DFT results

crystal & system & theory & remark & initial-state O 1s binding-energy shift (relative to its element's mean in the defect-free film) [eV] & initial-state O 1s binding-energy shift (relative to the same atom without the defect) [eV] \\
\hline
InGaZnO$_{4}$ (amorphous, low density, 5.24 g/cm³) & O atom (bonded to 2 In and 1 Ga; 3.17 Å from the defect) at interstitial H (charge -1; as a hydroxyl; nearest metals Zn at 2.5 Å, In at 2.5 Å, In at 2.6 Å, Zn at 2.6 Å and In at 3.6 Å) & r²SCAN & not checked against measurements; a learned potential made the glass; metals trap two of the electrons, and in HSE06 such forms are almost never as stable as charge +1; includes a lasting rearrangement of the glass; without the cell's charged background, about 0.2 eV higher per unit of positive charge; with the core hole its sign may differ & -0.19 & -0.43 \\